Calculated properties

Task: estimate the Boltzmann equation in r2SCAN result for Mg4HgCd3Zn4As8 (C2/c, No. 15).
Answer: share of the lattice thermal conductivity that is tunnelling between modes in r2SCAN at 300 K 56 %, ratio of the best direction's lattice thermal conductivity to the worst's at 300 K by the Boltzmann equation in r2SCAN 1.21, lattice thermal conductivity in its worst direction at 300 K by the Boltzmann equation in r2SCAN 0.46 W/(m K), mean width of the phonons, as a share of their frequency, in r2SCAN at 300 K 5.4 % and mean lattice thermal conductivity at 300 K by the Boltzmann equation in r2SCAN 0.52 W/(m K)

Q: What does Boltzmann equation in r2SCAN give for Cs4Hg3Zn3Ge2Se12 (C2, No. 5)?
A: The share of the lattice thermal conductivity that is tunnelling between modes in r2SCAN at 300 K is 52 %, the ratio of the best direction's lattice thermal conductivity to the worst's at 300 K by the Boltzmann equation in r2SCAN is 1.45, the lattice thermal conductivity in its worst direction at 300 K by the Boltzmann equation in r2SCAN is 0.21 W/(m K), the mean width of the phonons, as a share of their frequency, in r2SCAN at 300 K is 5.8 % and the mean lattice thermal conductivity at 300 K by the Boltzmann equation in r2SCAN is 0.27 W/(m K).

Task: estimate the Boltzmann equation in r2SCAN result for DyTaO4 (P2/c, No. 13).
Answer: share of the lattice thermal conductivity that is tunnelling between modes in r2SCAN at 300 K 4.00 %, ratio of the best direction's lattice thermal conductivity to the worst's at 300 K by the Boltzmann equation in r2SCAN 1.74, lattice thermal conductivity in its worst direction at 300 K by the Boltzmann equation in r2SCAN 5.10 W/(m K), mean width of the phonons, as a share of their frequency, in r2SCAN at 300 K 1.9 % and mean lattice thermal conductivity at 300 K by the Boltzmann equation in r2SCAN 7.10 W/(m K)

Task: estimate the Boltzmann equation in r2SCAN result for Ca6FeN5 (C2, No. 5).
Answer: share of the lattice thermal conductivity that is tunnelling between modes in r2SCAN at 300 K 23 % and mean width of the phonons, as a share of their frequency, in r2SCAN at 300 K 5.0 %

Task: estimate the Boltzmann equation in r2SCAN result for BaGa4O7 (C2/c, No. 15).
Answer: share of the lattice thermal conductivity that is tunnelling between modes in r2SCAN at 300 K 8.00 %, ratio of the best direction's lattice thermal conductivity to the worst's at 300 K by the Boltzmann equation in r2SCAN 1.67, lattice thermal conductivity in its worst direction at 300 K by the Boltzmann equation in r2SCAN 3.70 W/(m K), mean width of the phonons, as a share of their frequency, in r2SCAN at 300 K 1.9 % and mean lattice thermal conductivity at 300 K by the Boltzmann equation in r2SCAN 4.62 W/(m K)